Relaxed structures from a DFT study of an adatom of Si on free-standing monolayer 1T-SnS2

They can include metastable forms and reference structures, such as a clean host or a free molecule. Learned potentials proposed many of the starting structures, and made any amorphous part.

A slab (S128SiSn64, charge +1, net moment 1 μB), relaxed in r2SCAN+rVV10:
193
Lattice="29.2413 0 0 -14.6207 25.3237 0 0 0 19" pbc="T T F"
S 2.057 1.188 7.81
S 27.172 1.174 7.786
S 14.602 22.945 7.788
S 5.527 1.046 8.131
S 23.703 1.069 8.135
S 3.67 4.262 8.131
S 25.543 4.276 8.135
S 12.777 19.996 8.133
S 16.477 19.986 8.133
S 9.155 1.052 8.209
S 12.799 1.053 8.245
S 16.441 1.057 8.248
S 20.083 1.056 8.215
S 0.016 4.21 8.16
S 7.341 4.237 8.175
S 10.976 4.223 8.231
S 14.618 4.222 8.25
S 18.257 4.228 8.234
S 21.896 4.246 8.182
S -1.829 7.395 8.208
S 1.818 7.388 8.209
S 5.488 7.401 8.208
S 9.146 7.393 8.23
S 12.794 7.386 8.249
S 20.087 7.398 8.233
S 23.744 7.408 8.211
S 10.966 10.548 8.247
S 14.618 10.545 8.249
S 18.272 10.549 8.248
S -3.656 10.56 8.238
S -0.003 10.56 8.238
S 3.655 10.557 8.239
S 7.312 10.556 8.242
S 21.924 10.559 8.243
S -5.481 13.717 8.249
S 9.136 13.711 8.244
S 12.79 13.698 8.23
S 16.451 13.697 8.23
S 20.107 13.707 8.242
S 14.626 16.841 8.178
S -7.302 16.877 8.236
S 7.312 16.885 8.245
S 10.956 16.866 8.211
S 18.288 16.859 8.208
S -9.129 20.043 8.205
S -5.474 20.041 8.237
S 5.486 20.051 8.248
S 9.14 20.053 8.216
S -10.965 23.23 8.158
S -7.311 23.204 8.208
S -3.648 23.21 8.24
S 3.658 23.214 8.248
S 7.314 23.214 8.217
S 11.003 23.234 8.168
S 16.441 7.387 8.25
S -1.825 13.721 8.255
S 1.829 13.722 8.256
S 5.484 13.719 8.253
S -3.649 16.882 8.254
S 0.005 16.885 8.263
S 3.657 16.887 8.26
S -1.822 20.047 8.257
S 1.832 20.048 8.261
S 0.003 23.213 8.256
Sn 14.609 25.319 8.253
Sn 3.709 0.009 9.557
Sn 25.531 0.034 9.554
Sn 1.862 3.206 9.557
Sn 5.512 3.181 9.591
Sn 23.718 3.196 9.603
Sn 27.36 3.215 9.563
Sn 14.628 18.944 9.599
Sn 12.795 22.096 9.552
Sn 16.466 22.089 9.562
Sn 10.973 -0.002 9.701
Sn 14.621 0 9.72
Sn 18.268 0.003 9.707
Sn 21.908 0.008 9.663
Sn 9.148 3.167 9.674
Sn 12.794 3.165 9.713
Sn 16.441 3.168 9.715
Sn 20.085 3.174 9.68
Sn 7.316 6.338 9.673
Sn 10.966 6.332 9.706
Sn 14.617 6.331 9.72
Sn 18.267 6.336 9.709
Sn 21.915 6.348 9.68
Sn -0.008 6.359 9.675
Sn 3.663 6.351 9.656
Sn 25.566 6.36 9.66
Sn -5.491 9.509 9.701
Sn -1.832 9.511 9.697
Sn 1.825 9.507 9.697
Sn 5.484 9.503 9.699
Sn 9.138 9.497 9.71
Sn 12.791 9.494 9.719
Sn 16.445 9.495 9.72
Sn 20.098 9.501 9.713
Sn -7.31 12.662 9.715
Sn -3.655 12.667 9.716
Sn 0 12.668 9.718
Sn 3.655 12.666 9.717
Sn 7.31 12.662 9.716
Sn 10.964 12.656 9.711
Sn 14.62 12.653 9.707
Sn 18.277 12.655 9.712
Sn -9.131 15.814 9.699
Sn -5.478 15.824 9.715
Sn -1.824 15.829 9.727
Sn 1.83 15.83 9.729
Sn 5.483 15.828 9.721
Sn 9.137 15.82 9.702
Sn 12.792 15.809 9.676
Sn 16.455 15.806 9.676
Sn -10.949 18.961 9.657
Sn -7.299 18.982 9.695
Sn -3.649 18.989 9.718
Sn 0.004 18.993 9.73
Sn 3.657 18.993 9.726
Sn 7.309 18.992 9.705
Sn 10.961 18.97 9.66
Sn -9.116 22.137 9.673
Sn -5.473 22.15 9.697
Sn -1.823 22.156 9.719
Sn 1.829 22.158 9.724
Sn 5.481 22.158 9.707
Sn 9.128 22.153 9.684
Sn -7.288 25.32 9.656
Si 0.013 0.006 10.724
S 3.607 2.084 11.01
S 25.59 2.087 11.027
S 14.603 21.121 11.023
S 7.278 2.107 11.107
S 21.957 2.118 11.115
S 1.814 5.229 11.098
S 5.464 5.248 11.107
S -1.831 5.251 11.105
S 9.118 5.265 11.149
S 23.765 5.259 11.116
S 12.813 17.957 11.111
S 16.438 17.953 11.112
S -10.986 21.113 11.102
S 11.023 21.134 11.101
S -9.183 24.279 11.098
S 9.192 24.303 11.103
S 0.02 2.081 11.214
S 10.946 2.107 11.164
S 14.618 2.109 11.184
S 18.284 2.112 11.17
S 12.783 5.273 11.181
S 16.449 5.274 11.183
S 20.111 5.274 11.156
S -3.653 8.428 11.156
S -0.005 8.428 11.16
S 3.648 8.419 11.153
S 7.298 8.426 11.162
S 10.957 8.435 11.179
S 14.616 8.439 11.187
S 18.277 8.439 11.182
S 21.932 8.434 11.168
S -5.482 11.605 11.18
S -1.827 11.601 11.18
S 1.827 11.599 11.179
S 5.48 11.6 11.179
S 9.135 11.605 11.181
S 12.791 11.61 11.18
S 16.445 11.611 11.181
S 20.103 11.607 11.183
S -7.312 14.774 11.179
S -3.657 14.771 11.188
S 0.002 14.769 11.193
S 3.66 14.771 11.191
S 7.318 14.777 11.181
S 10.972 14.78 11.165
S 14.623 14.781 11.153
S 18.27 14.778 11.165
S -9.148 17.947 11.153
S -5.488 17.94 11.178
S -1.828 17.94 11.193
S 1.834 17.941 11.197
S 5.496 17.946 11.185
S 9.158 17.955 11.158
S -7.323 21.104 11.158
S -3.661 21.105 11.18
S 0.001 21.106 11.193
S 3.669 21.11 11.187
S 7.329 21.114 11.168
S -12.808 24.297 11.214
S -5.505 24.272 11.154
S -1.835 24.269 11.182
S 1.835 24.273 11.186
S 5.507 24.277 11.161
S 12.826 24.285 11.195

A slab (S72SiSn36), relaxed in rev-vdW-DF2:
109
Lattice="22.0974 0 0 -11.0487 19.1369 0 0 0 19" pbc="T T F"
S 3.745 4.29 7.328
S 14.669 4.29 7.327
S 9.207 13.75 7.322
S 7.342 17.014 7.347
S 11.072 17.015 7.347
S 1.851 1.044 7.35
S 16.564 1.044 7.351
S 5.533 1.065 7.378
S 9.207 1.052 7.387
S 12.881 1.065 7.378
S 20.256 1.065 7.363
S -0.013 4.273 7.351
S 7.371 4.257 7.375
S 11.043 4.257 7.374
S 18.428 4.272 7.352
S -1.841 7.431 7.384
S 5.53 7.445 7.375
S 9.207 7.442 7.373
S 12.884 7.445 7.373
S 16.569 7.45 7.379
S 1.846 7.45 7.38
S -3.689 10.641 7.393
S 0.006 10.641 7.394
S 3.671 10.638 7.387
S 7.366 10.625 7.372
S 11.048 10.625 7.371
S 14.743 10.638 7.385
S -5.519 13.812 7.39
S -1.841 13.822 7.397
S 1.836 13.812 7.392
S 5.52 13.814 7.376
S 12.894 13.814 7.374
S -7.376 17.018 7.38
S -3.672 17.013 7.391
S -0.011 17.013 7.392
S 3.692 17.018 7.381
Sn -1.841 3.236 8.775
Sn 1.942 3.249 8.768
Sn 16.472 3.249 8.768
Sn 9.207 15.832 8.763
Sn -11.009 19.115 8.774
Sn 7.326 19.114 8.774
Sn 5.553 3.19 8.859
Sn 9.207 3.189 8.873
Sn 12.862 3.19 8.859
Sn -3.691 6.401 8.869
Sn 0.008 6.402 8.87
Sn 3.697 6.405 8.86
Sn 7.371 6.383 8.864
Sn 11.044 6.383 8.863
Sn 14.718 6.405 8.858
Sn -5.523 9.577 8.874
Sn -1.842 9.574 8.879
Sn 1.84 9.577 8.876
Sn 5.522 9.57 8.872
Sn 9.207 9.564 8.861
Sn 12.892 9.57 8.87
Sn 7.351 12.734 8.855
Sn 11.063 12.734 8.853
Sn -7.358 12.756 8.871
Sn -3.681 12.76 8.882
Sn -0.002 12.76 8.883
Sn 3.675 12.756 8.873
Sn -9.193 15.931 8.864
Sn -5.521 15.946 8.875
Sn -1.842 15.946 8.882
Sn 1.838 15.946 8.877
Sn 5.509 15.931 8.865
Sn -7.343 19.134 8.867
Sn -3.677 19.133 8.874
Sn -0.006 19.133 8.874
Sn 3.66 19.134 8.867
S 3.702 2.129 10.334
S 14.712 2.128 10.334
S -1.841 5.297 10.328
S 1.852 5.333 10.335
S 5.523 5.316 10.341
S 12.892 5.316 10.34
S 16.562 5.333 10.335
S 9.207 11.699 10.336
S 7.357 14.867 10.33
S 11.057 14.867 10.329
S -9.224 18.084 10.325
S 5.542 18.084 10.325
S -0.129 2.052 10.398
S 7.356 2.127 10.36
S 11.058 2.127 10.36
S 18.546 2.051 10.399
S 9.207 5.328 10.353
S -3.696 8.496 10.367
S 0.013 8.496 10.367
S 3.678 8.498 10.36
S 7.376 8.501 10.351
S 11.039 8.501 10.35
S 14.736 8.499 10.358
S -5.525 11.696 10.365
S -1.842 11.702 10.37
S 1.842 11.696 10.367
S 5.529 11.705 10.357
S 12.885 11.705 10.355
S -7.382 14.879 10.362
S -3.678 14.882 10.368
S -0.005 14.883 10.369
S 3.699 14.879 10.364
S -5.527 18.091 10.364
S -1.842 18.075 10.366
S 1.844 18.091 10.365
S 9.208 18.223 10.396
Si 20.256 1.063 11.678

A slab (S128SiSn64), relaxed in r2SCAN+rVV10:
193
Lattice="29.2413 0 0 -14.6207 25.3237 0 0 0 19" pbc="T T F"
S 1.85 1.04 7.37
S 9.142 1.049 7.402
S 16.444 1.05 7.404
S 23.736 1.041 7.371
S 5.495 1.057 7.402
S 12.793 1.052 7.4
S 20.091 1.058 7.405
S 27.414 1.056 7.357
S -0.002 4.249 7.37
S 7.32 4.222 7.394
S 10.97 4.219 7.39
S 14.618 4.219 7.393
S 18.267 4.223 7.399
S 25.587 4.249 7.372
S 3.709 4.252 7.367
S 21.877 4.253 7.372
S -1.828 7.387 7.411
S 1.834 7.397 7.404
S 5.489 7.394 7.394
S 9.14 7.388 7.386
S 12.794 7.385 7.384
S 16.447 7.388 7.391
S 20.098 7.395 7.402
S 23.75 7.398 7.409
S -3.659 10.56 7.415
S 0.002 10.56 7.412
S 3.651 10.559 7.402
S 7.31 10.556 7.389
S 10.965 10.553 7.383
S 14.623 10.553 7.386
S 18.277 10.556 7.397
S 21.934 10.559 7.41
S -5.48 13.718 7.414
S -1.829 13.719 7.414
S 1.824 13.718 7.408
S 5.479 13.719 7.398
S 9.135 13.715 7.39
S 12.794 13.715 7.388
S 16.453 13.715 7.395
S 20.107 13.719 7.406
S -7.308 16.884 7.413
S -3.653 16.884 7.413
S -0.003 16.884 7.411
S 3.652 16.885 7.407
S 7.303 16.883 7.401
S 10.963 16.874 7.395
S 14.625 16.873 7.397
S 18.284 16.882 7.407
S -9.132 20.041 7.412
S -5.481 20.047 7.413
S -1.828 20.045 7.411
S 1.826 20.048 7.41
S 5.477 20.042 7.409
S 9.133 20.037 7.403
S 12.794 19.986 7.369
S 16.454 20.036 7.405
S -10.965 23.213 7.408
S -7.302 23.212 7.41
S -3.656 23.21 7.408
S 0 23.211 7.408
S 3.647 23.213 7.41
S 7.31 23.214 7.408
S 10.941 23.202 7.37
S 14.645 23.202 7.37
Sn -1.827 3.215 8.751
Sn 1.919 3.218 8.801
Sn 23.668 3.218 8.804
Sn 12.793 9.497 8.85
Sn 12.793 22.054 8.802
Sn -14.578 25.3 8.751
Sn 10.923 25.3 8.751
Sn 10.969 -0.001 8.87
Sn 14.617 -0.001 8.871
Sn 5.513 3.167 8.868
Sn 9.149 3.166 8.864
Sn 12.793 3.165 8.861
Sn 16.437 3.166 8.867
Sn 20.073 3.167 8.872
Sn 7.32 6.337 8.859
Sn 10.968 6.333 8.852
Sn 14.618 6.333 8.855
Sn 18.266 6.337 8.865
Sn -3.664 6.354 8.877
Sn 0.009 6.355 8.875
Sn 3.671 6.357 8.868
Sn 21.915 6.357 8.875
Sn -5.485 9.509 8.881
Sn -1.828 9.504 8.882
Sn 1.83 9.509 8.875
Sn 5.489 9.507 8.863
Sn 9.141 9.499 8.852
Sn 16.446 9.499 8.858
Sn 20.098 9.507 8.872
Sn -7.311 12.666 8.878
Sn -3.655 12.666 8.882
Sn 0 12.666 8.879
Sn 3.656 12.666 8.869
Sn 7.31 12.663 8.859
Sn 10.965 12.659 8.853
Sn 14.621 12.659 8.856
Sn 18.276 12.663 8.867
Sn -9.135 15.825 8.876
Sn -5.481 15.828 8.88
Sn -1.828 15.829 8.88
Sn 1.826 15.828 8.875
Sn 5.48 15.825 8.868
Sn 9.132 15.818 8.863
Sn 12.793 15.817 8.861
Sn 16.454 15.818 8.869
Sn -10.957 18.985 8.877
Sn -7.307 18.991 8.88
Sn -3.654 18.993 8.879
Sn -0.001 18.993 8.877
Sn 3.652 18.991 8.876
Sn 7.301 18.985 8.873
Sn 10.951 18.966 8.869
Sn 14.635 18.966 8.87
Sn -12.777 22.139 8.874
Sn 9.122 22.139 8.873
Sn -9.131 22.155 8.879
Sn -5.479 22.156 8.878
Sn -1.828 22.157 8.875
Sn 1.824 22.156 8.877
Sn 5.476 22.155 8.878
Sn -10.941 25.32 8.873
Sn -7.299 25.321 8.874
Sn 3.644 25.321 8.876
Sn 7.286 25.32 8.875
S 3.683 2.109 10.33
S 7.32 2.114 10.337
S 10.973 2.113 10.333
S 14.613 2.113 10.334
S 18.265 2.113 10.341
S 21.904 2.108 10.333
S -1.827 5.259 10.308
S 1.84 5.301 10.33
S 5.49 5.28 10.326
S 9.145 5.283 10.324
S 12.792 5.279 10.322
S 16.44 5.283 10.329
S 20.096 5.28 10.332
S 23.747 5.3 10.335
S 0.011 8.441 10.349
S 3.664 8.449 10.338
S 7.32 8.444 10.324
S 10.967 8.443 10.316
S 14.618 8.443 10.319
S 18.266 8.444 10.331
S 21.923 8.448 10.345
S -5.485 11.612 10.349
S -1.826 11.613 10.349
S 1.832 11.612 10.343
S 5.489 11.612 10.332
S 9.14 11.605 10.32
S 12.792 11.605 10.318
S 16.444 11.605 10.326
S 20.097 11.612 10.34
S -7.313 14.772 10.346
S -3.654 14.774 10.348
S 0.001 14.773 10.345
S 3.658 14.771 10.339
S 7.309 14.765 10.331
S 10.967 14.763 10.325
S 14.617 14.763 10.328
S 18.277 14.765 10.338
S -9.135 17.934 10.346
S -5.482 17.939 10.347
S -1.827 17.939 10.346
S 1.828 17.938 10.343
S 5.48 17.933 10.341
S 9.135 17.928 10.337
S 12.792 17.93 10.328
S 16.45 17.928 10.341
S -10.971 21.096 10.348
S -7.305 21.101 10.347
S -3.655 21.104 10.345
S 0 21.103 10.344
S 3.65 21.1 10.345
S 7.315 21.095 10.346
S 10.95 21.08 10.33
S 14.636 21.081 10.331
S -12.807 24.278 10.306
S -9.133 24.278 10.346
S -5.477 24.27 10.342
S -1.828 24.272 10.34
S 1.821 24.269 10.343
S 5.478 24.277 10.348
S 9.153 24.277 10.306
S -0.129 2.036 10.355
S 25.716 2.036 10.356
S -3.664 8.441 10.352
S 12.793 24.419 10.356
Si 27.414 1.056 11.643

A slab (S72SiSn36, charge -1, net moment 1 μB), relaxed in r2SCAN+rVV10:
109
Lattice="21.931 0 0 -10.9655 18.9928 0 0 0 19" pbc="T T F"
S 20.394 1.35 7.035
S 18.192 4.546 7.94
S 16.248 1.016 7.986
S 7.284 16.449 8.183
S 10.898 16.778 8.168
S 12.707 1.056 8.3
S 2.044 1.241 8.343
S 14.528 4.289 8.275
S 3.613 16.795 8.297
S 9.102 1.062 8.426
S 10.917 4.239 8.411
S 12.77 7.413 8.419
S 16.458 7.448 8.398
S -3.635 10.574 8.439
S 14.608 10.579 8.424
S -5.467 13.718 8.409
S -1.811 13.706 8.438
S 12.786 13.756 8.427
S -7.265 16.888 8.38
S -3.643 16.887 8.423
S -0.023 16.861 8.385
S 5.474 1.057 8.507
S 7.272 4.229 8.515
S 0.189 4.26 8.524
S 9.103 7.389 8.499
S -1.767 7.456 8.47
S 0.029 10.545 8.521
S 7.288 10.524 8.525
S 10.949 10.546 8.466
S 5.439 13.604 8.463
S 1.824 13.665 8.459
S 9.143 13.678 8.465
Sn 19.983 3.145 8.625
S 1.801 7.346 8.641
S 5.443 7.365 8.588
S 3.635 10.489 8.56
Sn 21.817 0.154 8.672
S 3.605 4.215 8.65
Sn 7.265 18.857 9.17
Sn 16.389 3.158 9.566
Sn 3.646 18.98 9.66
Sn 12.784 3.158 9.801
Sn 14.635 6.348 9.833
Sn 1.826 15.821 9.844
Sn 5.457 15.794 9.809
Sn 0.001 18.988 9.838
Sn 9.138 3.16 9.918
Sn 10.97 6.332 9.908
Sn -3.614 6.378 9.887
Sn -5.484 9.524 9.887
Sn 12.79 9.508 9.904
Sn -7.309 12.684 9.882
Sn -3.653 12.67 9.894
Sn 0.002 12.665 9.942
Sn 10.963 12.675 9.915
Sn -5.469 15.822 9.872
Sn -1.82 15.825 9.88
Sn -9.098 15.874 9.878
Sn 9.122 15.851 9.882
Sn -3.648 18.985 9.921
Sn 5.492 3.15 10.012
Sn 7.305 6.326 10.006
Sn -1.831 9.519 9.957
Sn 5.477 9.482 10.034
Sn 9.137 9.499 9.967
Sn 3.648 12.639 9.977
Sn 7.309 12.659 9.958
Sn -7.31 18.931 9.961
Sn 3.637 6.307 10.107
Sn -0.064 6.361 10.115
Sn 1.818 9.491 10.051
Sn 1.826 3.091 10.204
S 19.2 2.146 10.727
Si 20.877 0.739 10.973
S 5.57 18.031 11.017
S 14.62 2.061 11.168
S 16.463 5.266 11.221
S -9.183 17.928 11.206
S 1.878 17.957 11.245
S 11.001 2.105 11.318
S -1.904 5.33 11.324
S 12.823 5.253 11.305
S 14.616 8.44 11.34
S -7.291 14.769 11.341
S 3.668 14.822 11.349
S 10.974 14.82 11.317
S -1.792 17.934 11.347
S 7.357 2.089 11.419
S 9.171 5.263 11.406
S 10.982 8.435 11.393
S -3.698 8.485 11.371
S -5.495 11.628 11.354
S -1.842 11.64 11.401
S 9.147 11.614 11.419
S 12.796 11.628 11.363
S -3.645 14.777 11.351
S 0.011 14.798 11.36
S 7.288 14.813 11.356
S -5.441 17.895 11.383
S 3.745 2.039 11.491
S 5.517 5.255 11.512
S 3.656 8.443 11.534
S 7.332 8.438 11.469
S -0.016 8.513 11.511
S 1.825 11.644 11.461
S 5.494 11.615 11.462
S 1.791 5.25 11.569
S 9.137 17.881 11.636
S 0.365 1.939 11.965

A slab (S72SiSn36, charge -1, net moment 1 μB), relaxed in rev-vdW-DF2:
109
Lattice="22.0974 0 0 -11.0487 19.1369 0 0 0 19" pbc="T T F"
S 20.425 1.251 7.057
S 18.329 4.587 7.856
S 16.383 0.987 7.971
S 10.988 16.885 8.094
S 2.064 1.258 8.242
S 14.65 4.305 8.237
S 7.351 16.641 8.16
S 12.812 1.063 8.251
S 11.009 4.269 8.343
S 12.867 7.465 8.345
S 16.573 7.501 8.317
S 14.719 10.659 8.345
S -5.512 13.82 8.33
S 12.882 13.857 8.348
S 3.647 16.933 8.262
S -7.319 17.015 8.297
S -3.669 17.017 8.346
S -0.021 16.992 8.321
S 5.515 1.065 8.42
S 9.173 1.069 8.352
S 0.201 4.274 8.405
S 7.33 4.263 8.429
S 9.174 7.448 8.416
S -1.786 7.514 8.372
S 0.029 10.629 8.434
S 7.343 10.615 8.443
S 11.031 10.63 8.386
S -3.669 10.654 8.356
S 5.492 13.74 8.399
S -1.825 13.811 8.36
S 1.838 13.776 8.388
S 9.204 13.798 8.395
S 1.816 7.403 8.539
S 5.485 7.426 8.496
S 3.664 10.579 8.475
Sn 22.017 0.13 8.644
Sn 20.132 3.177 8.559
S 3.633 4.248 8.552
Sn 7.287 19.016 9.232
Sn 16.53 3.179 9.588
Sn 3.661 19.127 9.658
Sn 12.883 3.184 9.769
Sn -3.646 6.425 9.811
Sn 14.745 6.392 9.785
Sn -5.527 9.592 9.827
Sn 12.887 9.579 9.844
Sn -7.364 12.777 9.824
Sn -3.681 12.764 9.832
Sn -5.509 15.941 9.81
Sn -1.836 15.945 9.825
Sn 1.836 15.942 9.808
Sn 5.494 15.921 9.797
Sn -9.165 15.991 9.813
Sn 9.202 15.959 9.849
Sn -0.004 19.134 9.795
Sn 5.536 3.177 9.94
Sn 9.208 3.186 9.86
Sn 7.36 6.377 9.938
Sn 11.053 6.381 9.853
Sn -1.846 9.59 9.886
Sn 9.205 9.572 9.903
Sn 3.674 12.741 9.921
Sn 0.001 12.761 9.882
Sn 7.362 12.757 9.907
Sn 11.046 12.771 9.857
Sn -7.361 19.076 9.89
Sn -3.677 19.13 9.861
Sn -0.066 6.41 10.021
Sn 3.666 6.359 10.029
Sn 1.829 9.564 9.98
Sn 5.517 9.558 9.965
Sn 1.85 3.123 10.125
S 19.368 2.154 10.701
Si 21.067 0.742 10.953
S -9.281 18.083 11.134
S 5.575 18.152 11.066
S 14.702 2.07 11.185
S -1.912 5.325 11.229
S 16.594 5.351 11.216
S 1.872 18.09 11.239
S 11.074 2.125 11.291
S 12.914 5.3 11.281
S -3.719 8.54 11.322
S 14.726 8.506 11.301
S -5.536 11.713 11.313
S 12.893 11.717 11.324
S -7.348 14.885 11.299
S -3.676 14.888 11.31
S 0.002 14.903 11.328
S 3.689 14.922 11.335
S 7.343 14.921 11.341
S 11.072 14.925 11.293
S -5.492 18.035 11.34
S -1.818 18.07 11.314
S 3.773 2.059 11.436
S 7.404 2.108 11.375
S 9.232 5.308 11.365
S 7.384 8.505 11.42
S 11.059 8.504 11.352
S -1.856 11.724 11.355
S 1.835 11.725 11.417
S 5.533 11.701 11.421
S 9.216 11.702 11.379
S 1.799 5.291 11.505
S 5.554 5.297 11.458
S 3.678 8.506 11.478
S -0.016 8.563 11.453
S 9.204 18.032 11.615
S 0.397 1.943 11.943

A slab (S128SiSn64, charge -1, net moment 1 μB), relaxed in r2SCAN+rVV10:
193
Lattice="29.2413 0 0 -14.6207 25.3237 0 0 0 19" pbc="T T F"
S 27.721 1.354 7.031
S 25.518 4.556 7.929
S 23.562 1.011 7.955
S 21.847 4.291 8.232
S 10.946 22.776 8.159
S 14.571 23.108 8.172
S 20.012 1.047 8.25
S 18.233 4.236 8.335
S 7.259 23.117 8.262
S 16.4 1.048 8.366
S 12.769 1.055 8.437
S 2.058 1.238 8.363
S 14.587 4.227 8.408
S 16.426 7.4 8.397
S 20.092 7.423 8.362
S 23.781 7.458 8.381
S 14.6 10.559 8.443
S 18.263 10.572 8.41
S 21.932 10.589 8.411
S -5.473 13.737 8.444
S 16.436 13.724 8.439
S 20.097 13.736 8.426
S -7.302 16.887 8.437
S 18.269 16.894 8.433
S 9.094 19.935 8.426
S -9.113 20.043 8.43
S -5.467 20.047 8.449
S 1.817 20.018 8.445
S 5.46 19.983 8.429
S 12.81 20.01 8.447
S 16.456 20.081 8.434
S -10.904 23.215 8.407
S -0.019 23.2 8.42
S 3.611 23.177 8.356
S 5.49 1.053 8.545
S 9.131 1.061 8.492
S 10.938 4.224 8.48
S 0.198 4.266 8.532
S 9.103 7.381 8.532
S 12.764 7.39 8.456
S -1.759 7.472 8.479
S 10.939 10.547 8.498
S -3.629 10.596 8.459
S -1.806 13.726 8.494
S 1.84 13.707 8.538
S 5.47 13.686 8.547
S 9.118 13.7 8.52
S 12.775 13.715 8.476
S 3.654 16.85 8.503
S 7.289 16.827 8.503
S -3.642 16.884 8.461
S 0.01 16.87 8.487
S 10.954 16.859 8.483
S 14.617 16.872 8.454
S -1.824 20.039 8.454
S -7.284 23.219 8.465
S -3.654 23.213 8.455
Sn 27.302 3.147 8.619
S 7.285 4.224 8.555
S 5.445 7.368 8.613
S 3.646 10.526 8.593
S 7.284 10.533 8.559
S 0.032 10.571 8.552
Sn 29.133 0.156 8.671
S 3.615 4.216 8.673
S 1.809 7.363 8.658
Sn 10.923 25.187 9.146
Sn 23.698 3.156 9.539
Sn 7.297 25.308 9.62
Sn 20.092 3.156 9.743
Sn 16.444 3.164 9.834
Sn 18.284 6.332 9.827
Sn 21.948 6.347 9.794
Sn 5.474 22.148 9.811
Sn 9.11 22.124 9.775
Sn 3.649 25.318 9.791
Sn 10.971 -0.002 9.928
Sn 14.62 -0.001 9.874
Sn 12.793 3.164 9.907
Sn 14.622 6.331 9.883
Sn -3.614 6.379 9.881
Sn -5.486 9.523 9.884
Sn 12.791 9.495 9.929
Sn 16.448 9.498 9.879
Sn 20.102 9.505 9.86
Sn -7.317 12.677 9.892
Sn -3.66 12.677 9.932
Sn 14.617 12.665 9.917
Sn 18.27 12.669 9.89
Sn -9.141 15.838 9.897
Sn -5.484 15.833 9.913
Sn -1.827 15.832 9.947
Sn 12.791 15.834 9.942
Sn 16.443 15.836 9.908
Sn -10.96 19.006 9.895
Sn -7.304 18.991 9.906
Sn -3.651 18.993 9.921
Sn 0.002 18.992 9.929
Sn 3.652 18.987 9.928
Sn 7.301 18.969 9.935
Sn 10.965 18.996 9.924
Sn 14.62 19.006 9.907
Sn -9.119 22.147 9.905
Sn -12.749 22.201 9.893
Sn -5.473 22.153 9.924
Sn -1.823 22.157 9.91
Sn 1.827 22.155 9.873
Sn 12.778 22.186 9.87
Sn 5.492 3.148 10.046
Sn 9.141 3.159 9.977
Sn 7.299 6.322 10.039
Sn 10.962 6.328 9.954
Sn -1.834 9.526 9.978
Sn 9.132 9.49 9.996
Sn 0.001 12.671 9.998
Sn 3.652 12.655 10.031
Sn 7.307 12.651 10.012
Sn 10.963 12.66 9.964
Sn 1.829 15.826 9.979
Sn 5.48 15.813 9.991
Sn 9.136 15.822 9.975
Sn -10.962 25.258 9.992
Sn -7.299 25.312 9.97
Sn 3.633 6.308 10.128
Sn -0.066 6.367 10.124
Sn 1.816 9.501 10.075
Sn 5.473 9.481 10.061
Sn 1.825 3.089 10.218
S 26.51 2.151 10.72
Si 28.182 0.742 10.97
S 9.212 24.357 10.988
S 21.911 2.059 11.126
S 20.117 5.254 11.244
S 23.762 5.266 11.198
S -12.831 24.247 11.232
S 5.52 24.288 11.204
S 14.64 2.112 11.338
S 18.29 2.113 11.253
S -1.91 5.336 11.327
S 16.465 5.272 11.311
S 18.275 8.43 11.32
S 21.911 8.433 11.311
S 20.092 11.61 11.346
S 3.664 21.125 11.34
S 7.313 21.144 11.312
S 10.935 21.141 11.33
S 14.624 21.144 11.315
S 1.849 24.28 11.313
S 10.997 2.104 11.403
S 12.817 5.272 11.379
S 10.987 8.436 11.425
S 14.635 8.435 11.361
S -3.708 8.486 11.375
S -5.512 11.628 11.37
S -1.854 11.642 11.438
S 12.808 11.6 11.402
S 16.452 11.601 11.361
S -7.323 14.78 11.367
S -3.67 14.787 11.399
S -0.01 14.794 11.443
S 10.977 14.768 11.426
S 14.629 14.771 11.389
S 18.273 14.777 11.363
S -9.137 17.933 11.364
S -5.484 17.938 11.381
S -1.829 17.949 11.401
S 9.145 17.941 11.417
S 12.794 17.942 11.397
S 16.45 17.95 11.366
S 1.827 17.955 11.414
S 5.478 17.95 11.421
S -10.943 21.082 11.361
S -7.296 21.087 11.379
S -3.642 21.102 11.386
S 0.012 21.115 11.372
S -9.095 24.217 11.42
S -5.452 24.253 11.408
S -1.805 24.271 11.371
S 3.742 2.038 11.516
S 7.357 2.087 11.466
S 5.512 5.258 11.542
S 9.166 5.266 11.453
S 7.331 8.439 11.499
S -0.021 8.516 11.528
S 1.824 11.641 11.503
S 5.488 11.609 11.501
S 9.154 11.602 11.457
S 3.654 14.788 11.469
S 7.315 14.771 11.462
S 1.785 5.252 11.582
S 3.653 8.447 11.555
S 12.786 24.209 11.623
S 0.361 1.936 11.969
